- low-density a-InGaZnO4 (ρ = 5.24 g/cm³), O atom (bonded to 2 In and 1 Zn; to 2 In, 1 Ga and 1 Zn without the defect; 3.37 Å from the defect) at an O vacancy holding one H (charge +1; as H on metal; the missing O was bonded to 2 Ga and 1 Zn; nearest metals Ga at 1.8 Å, Ga at 2.1 Å, Zn at 2.7 Å, In at 3.6 Å and In at 3.9 Å): LAK on r²SCAN geometries (remark: such values missed their lab check; a learned potential made the glass) electric quadrupole coupling constant C_Q of the O-17 nucleus 2.58 MHz
- amorphous Ga2O3, O atom (bonded to 3 Ga; 3.98 Å from the defect) at an O vacancy (charge +2; the missing O was bonded to 3 Ga; nearest metals Ga at 2.6 Å, Ga at 2.8 Å, Ga at 2.8 Å, Ga at 3.0 Å and Ga at 3.2 Å): r²SCAN (remark: such values missed their lab check; a learned potential made the glass) electric quadrupole coupling constant C_Q of the O-17 nucleus 5.90 MHz, asymmetry parameter η of the electric field gradient tensor 0.77
- amorphous Ga-Zn-O with Ga:Zn = 1:1, O atom (bonded to 2 Ga and 1 Zn; 2.57 Å from the defect) at interstitial H (charge -1; as a hydroxyl; nearest metals Ga at 2.4 Å, Ga at 2.5 Å, Zn at 2.5 Å, Ga at 2.7 Å and Ga at 2.9 Å): r²SCAN (remark: such values missed their lab check; a learned potential made the glass; metals trap two of the electrons, and in HSE06 such forms are almost never as stable as charge +1; includes a lasting rearrangement of the glass) electric quadrupole coupling constant C_Q of the O-17 nucleus 5.78 MHz, asymmetry parameter η of the electric field gradient tensor 0.80
- amorphous In-Zn-O with In:Zn = 1:5, O atom (bonded to 4 Zn; 3.61 Å from the defect) at interstitial H (charge +1; as a hydroxyl; nearest metals Zn at 2.4 Å, Zn at 2.4 Å, Zn at 2.4 Å, Zn at 2.5 Å and Zn at 2.5 Å): HSE06 on r²SCAN geometries (remark: such values missed their lab check; a learned potential made the glass) electric quadrupole coupling constant C_Q of the O-17 nucleus -2.61 MHz
- amorphous In-Zn-O with In:Zn = 1:1, O atom (bonded to 1 In and 3 Zn; 2.86 Å from the defect) at interstitial H (charge +1; as a hydroxyl; nearest metals Zn at 2.5 Å, Zn at 2.5 Å, In at 2.8 Å, In at 2.9 Å and In at 3.1 Å): r²SCAN (remark: such values missed their lab check; a learned potential made the glass) electric quadrupole coupling constant C_Q of the O-17 nucleus -2.36 MHz, asymmetry parameter η of the electric field gradient tensor 0.71
- amorphous In-Ga-O with In:Ga = 1:5, O atom (bonded to 2 In and 1 Ga at 1.85 to 2.24 Å), defect-free quenched configuration #2: LAK on r²SCAN geometries (remark: such values missed their lab check; a learned potential made the glass) electric quadrupole coupling constant C_Q of the O-17 nucleus 4.49 MHz
- non-crystalline In–Ga–Zn oxide with [In]:[Ga]:[Zn] = 2:1:3, O atom (bonded to 4 Zn; 3.17 Å from the defect) at an O vacancy (charge 0; the missing O was bonded to 2 In, 1 Ga and 1 Zn; nearest metals Ga at 1.7 Å, In at 2.1 Å, In at 2.4 Å, Zn at 2.7 Å and Zn at 2.9 Å): r²SCAN (remark: such values missed their lab check; a learned potential made the glass; it may ionize in a larger cell) electric quadrupole coupling constant C_Q of the O-17 nucleus 1.53 MHz, asymmetry parameter η of the electric field gradient tensor 0.64
- amorphous In-Zn-O with In:Zn = 1:3, O atom (bonded to 2 In and 2 Zn; to 2 In and 1 Zn without the defect; 2.94 Å from the defect) at interstitial H (charge +1; as a hydroxyl; nearest metals Zn at 2.5 Å, Zn at 2.5 Å, Zn at 2.6 Å, Zn at 2.6 Å and Zn at 2.6 Å): r²SCAN (remark: such values missed their lab check; a learned potential made the glass; includes a lasting rearrangement of the glass; the sign means little, as η is near 1) electric quadrupole coupling constant C_Q of the O-17 nucleus -3.28 MHz, asymmetry parameter η of the electric field gradient tensor 0.92
- non-crystalline In–Ga–Zn oxide with [In]:[Ga]:[Zn] = 4:1:1, O atom (bonded to 3 In; to 3 In and 1 Zn without the defect; 1.48 Å from the defect) at interstitial H (charge +1; as a hydroxyl; nearest metals Zn at 2.3 Å, In at 2.6 Å, Ga at 2.7 Å, In at 2.7 Å and In at 2.9 Å): HSE06 on r²SCAN geometries (remark: such values missed their lab check; a learned potential made the glass; includes a lasting rearrangement of the glass; the sign means little, as η is near 1) electric quadrupole coupling constant C_Q of the O-17 nucleus 4.06 MHz
- non-crystalline In–Ga–Zn oxide with [In]:[Ga]:[Zn] = 1:3:2, O atom (bonded to 2 Ga and 1 Zn at 1.83 to 1.99 Å) (the higher in coupling of 2 such), defect-free quenched configuration #4: LAK on r²SCAN geometries (remark: such values missed their lab check; a learned potential made the glass) electric quadrupole coupling constant C_Q of the O-17 nucleus 4.82 MHz
- non-crystalline In–Ga–Zn oxide with [In]:[Ga]:[Zn] = 3:1:2, O atom (bonded to 3 In and 1 Zn at 2.10 to 2.35 Å), defect-free quenched configuration #2: r²SCAN (remark: such values missed their lab check; a learned potential made the glass; the sign means little, as η is near 1) electric quadrupole coupling constant C_Q of the O-17 nucleus -1.33 MHz, asymmetry parameter η of the electric field gradient tensor 0.91
- amorphous In-Ga oxide (In:Ga = 1:1), O atom (bonded to 1 In and 2 Ga; 3.33 Å from the defect) at an O vacancy (charge 0; the missing O was bonded to 1 In and 2 Ga; nearest metals Ga at 1.7 Å, Ga at 1.7 Å, In at 2.5 Å, In at 2.9 Å and Ga at 3.2 Å): r²SCAN (remark: such values missed their lab check; a learned potential made the glass) electric quadrupole coupling constant C_Q of the O-17 nucleus 3.75 MHz, asymmetry parameter η of the electric field gradient tensor 0.44